Computed values

- hydroxylated h-La<sub>2</sub>O<sub>3</sub>(0001) with 10.0 OH nm⁻², Al atom (in C2H6Al; bonded to 2 C, and to 2 O of the surface) of the adsorbed product of the step O-H* + AlMe3 → O-AlMe2* + CH4, adsorbed at an areal density of 0.83/nm²: r2SCAN+rVV10 (remark: one of several forms of this termination; the surface is metastable, as it has a lower form; the product may have lower forms) shortest Al–C bond length 1.99 angstrom, length of the longest aluminum–carbon bond 2.00 angstrom, shortest Al–O_surf bond distance 1.76 angstrom, maximum bond length r<sub>max</sub>(Al–O_surf) 1.86 angstrom, height relative to the topmost heavy atom of the surface before adsorption 1.1 angstrom